* Zn₅Pd₂, film with its surfaces parallel to the (100) planes, t ≈ 13 Å, outermost Zn atoms replaced with Hg: DFT-HSE06 average DOS within approximately ±0.2 eV of the Fermi level 0.272 states/eV per atom
* CuPdHf [P4/mmm, #123]: DFT-PBEsol average DOS within approximately ±0.2 eV of the Fermi level 0.481 states/eV per atom, G_VRH 59.04 GPa, isotropic Young's modulus in the Voigt–Reuss–Hill (VRH) scheme 158.7 GPa, C11 200.1 GPa, C12 164.9 GPa, C13 124.5 GPa
* Al₂Ru₃Mo [P4/mmm, #123], (110) slab, 8.4 Å thin film: DFT-HSE06 average DOS within approximately ±0.2 eV of the Fermi level 0.369 states/eV per atom
* MoWLa₂C₃ [Cm, #8], (010) slab, 5.1 Å thin film: DFT-r2SCAN average DOS within approximately ±0.2 eV of the Fermi level 0.422 states/eV per atom